An N atom (in ClH7HfN3Si; bonded to 2 H, Si and Hf) of the adsorbed product of the step Hf-N-H* + SiH2Cl2 → Hf-N-SiH2Cl* + HCl (earlier: HfCl4 binds at N-H and loses Cl as HCl, then NH3 replaces the grafted group's Cl with NH2, releasing HCl (three times)) on (0001) surface of β-Si3N4 with NH2 and NH coverages of 6.0 and 6.0 nm⁻² (surface coverage 0.67 nm⁻²) was studied in r2SCAN+rVV10 (remark: the product may have lower forms), where its minimum bond distance r_min(N–H) equals 1.01 Å, its largest bond length d(N–H) equals 1.02 Å, its nitrogen–silicon bond length equals 1.98 Å, its nitrogen–hafnium bond length equals 2.29 Å and its height relative to the topmost heavy atom of the surface before adsorption equals 2.6 Å.